r2SCAN+rVV10 gives the reaction Si-CH3 + H2S → Si-SH + CH4 of one molecule with one Si-CH3 bond in hydrogenated amorphous silicon carbide (a-SiC:H, 42 at.% H, Si₄₀C₄₄H₆₀ cell) (at a representative 1.86 Å Si–C bond, with the attacked Si coordinated by 4 C, and the leaving C by 3 H and 1 Si at 107°, 113° and 114° to that bond) (remark: this method missed its lab check on reaction energies; the glass is a bond-switching model) a free energy of reaction (each gas at 1 bar, with the by-product removed to the gas, 25 °C) of -0.75 eV, a free energy of reaction (each gas at 1 bar, with the by-product removed to the gas, 400 °C) of -0.69 eV and a free energy of reaction (each gas at 1 bar, with the by-product removed to the gas, 900 °C) of -0.60 eV.